First-principles data

Formula	Space group	Case	Theory	Shortest Cl–O separation, defect charge +5 [Å]	Shortest Cl–O separation, defect charge +4 [Å]	Shortest Cl–O separation, defect charge +3 [Å]	Shortest Cl–O separation, defect charge +1 [Å]	Shortest Cl–O separation, defect charge 0 [Å]	Shortest Cl–Si separation, defect charge -1 [Å]
ZrSiO4	I41/amd	interstitial Cl	DD-RSH-CAM	1.43	1.46	1.55	1.79	2.11	2.29